DFT results

With B3LYP-D4/C-PCM, we obtain for the transition state in the aqueous cleavage of the Nb-N bond of NbO(OH)2-NHNbO(OH)2 (a cluster model of the oxidised surface of a nitride of Nb) by OH⁻ (3 further explicit waters, etchant at 1 mol/L, hydrolysis; at this point: Nb-N breaks) an internuclear distance of the scissile Nb–N bond to the leaving group of 3.165 Å and an abs(ν_imag) of 112 cm^-1.